Computed values

r2SCAN+DMFT at 600 K with a fixed double counting, paramagnetic, with an assumed rate for phonons predicts that TiTa4Fe6Sb5 in I-4 (double counting: fixed, bands: r2scan, kelvin: 600) has a resistivity at 600 K by DMFT of 3108 μΩ cm. r2SCAN+DMFT at 600 K with a fixed double counting, paramagnetic, with an assumed rate for phonons gives Co3NiB2 in Pma2 (double counting: fixed, bands: r2scan, kelvin: 600) a resistivity at 600 K by DMFT of 71 μΩ cm. r2SCAN+DMFT at 600 K, paramagnetic, with an assumed rate for phonons predicts that Mg2IrTcO6 in R3 (double counting: following, bands: r2scan, kelvin: 600) has a resistivity at 600 K by DMFT of 351 μΩ cm and a Seebeck coefficient at 600 K by DMFT of 46 μV/K. r2SCAN+DMFT at 600 K with a fixed double counting, paramagnetic, with an assumed rate for phonons gives CuZnFe2S4 in I-42m (double counting: fixed, bands: r2scan, kelvin: 600) a resistivity at 600 K by DMFT of 299 μΩ cm and a paramagnet's Seebeck coefficient at 600 K by DMFT of 3 μV/K. r2SCAN+DMFT at 600 K with a fixed double counting, paramagnetic, with an assumed rate for phonons gives MnFe2 in Fd-3m (double counting: fixed, bands: r2scan, kelvin: 600) a resistivity at 600 K by DMFT of 99 μΩ cm and a Seebeck coefficient at 600 K by DMFT of -3 μV/K. r2SCAN+DMFT at 600 K with a fixed double counting, paramagnetic, with an assumed rate for phonons predicts that Fe3N in C222_1 (double counting: fixed, bands: r2scan, kelvin: 600) has a resistivity at 600 K by DMFT of 106 μΩ cm. r2SCAN+DMFT at 600 K with a fixed double counting, paramagnetic, with an assumed rate for phonons gives LiMnFeSiN4 in I-4 (double counting: fixed, bands: r2scan, kelvin: 600) a resistivity at 600 K by DMFT of 230 μΩ cm. r2SCAN+DMFT at 600 K with a fixed double counting, paramagnetic, with an assumed rate for phonons gives TaMnCo2 in Fm-3m (double counting: fixed, bands: r2scan, kelvin: 600) a resistivity at 600 K by DMFT of 86 μΩ cm and a Seebeck coefficient at 600 K by DMFT of -22 μV/K. r2SCAN+DMFT at 600 K with a fixed double counting, paramagnetic, with an assumed rate for phonons predicts that MnAg7 in Fm-3m (double counting: fixed, bands: r2scan, kelvin: 600) has a resistivity at 600 K by DMFT of 40 μΩ cm and a Seebeck coefficient at 600 K by DMFT of 34 μV/K. r2SCAN+DMFT at 600 K with a fixed double counting, paramagnetic, with an assumed rate for phonons gives K5Fe8Te10 in I4/m (double counting: fixed, bands: r2scan, kelvin: 600) a resistivity at 600 K by DMFT of 711 μΩ cm and a paramagnet's Seebeck coefficient at 600 K by DMFT of -41 μV/K. r2SCAN+DMFT at 600 K with a fixed double counting, paramagnetic, with an assumed rate for phonons predicts that MnFeSi2 in P2_1 (double counting: fixed, bands: r2scan, kelvin: 600) (remark: with mostly assumed scattering) has a resistivity at 600 K by DMFT of 204 μΩ cm. r2SCAN+DMFT at 600 K with a fixed double counting, paramagnetic, with an assumed rate for phonons gives Mn3NiN antiperovskite (double counting: fixed, bands: r2scan, kelvin: 600) a resistivity at 600 K by DMFT of 191 μΩ cm and a paramagnet's Seebeck coefficient at 600 K by DMFT of 2 μV/K. r2SCAN+DMFT at 600 K with a fixed double counting, paramagnetic, with an assumed rate for phonons gives CuAl2-type Mn2B (double counting: fixed, bands: r2scan, kelvin: 600) (remark: with mostly assumed scattering) a resistivity at 600 K by DMFT of 37 μΩ cm. r2SCAN+DMFT at 600 K with a fixed double counting, paramagnetic, with an assumed rate for phonons gives Mn3Al2Si4 in C2 (double counting: fixed, bands: r2scan, kelvin: 600) a resistivity at 600 K by DMFT of 447 μΩ cm. r2SCAN+DMFT at 600 K with a fixed double counting, paramagnetic, with an assumed rate for phonons gives NaDy3Mn4B16 in Pm (double counting: fixed, bands: r2scan, kelvin: 600) a resistivity at 600 K by DMFT of 330 μΩ cm. r2SCAN+DMFT at 600 K, paramagnetic, with an assumed rate for phonons predicts that LaCoN in P4_2/mmc (double counting: following, bands: r2scan, kelvin: 600) (remark: with mostly assumed scattering) has a resistivity at 600 K by DMFT of 84 μΩ cm.